Computed values

crystal	symmetry	system	theory	eQV_zz/h (⁶⁷Zn) [MHz]	∫(ρ↑ − ρ↓) dV over the atom's Voronoi cell [electrons]
wurtzite ZnO	P6$_3$mc, no. 186	nitrogen–nitrogen complex ($\mathrm{N_{O}}$–$\mathrm{N_{O}}$), charge -1, spin 1/2, about Cs symmetry, nucleus: Zn with 1 N at 1.93 Å and 3 O at 2.00 to 2.01 Å, 1.93 Å from the atom with the most spin, mean of 2 alike	PBEsol on HSE06 geometries	-19.0	0.010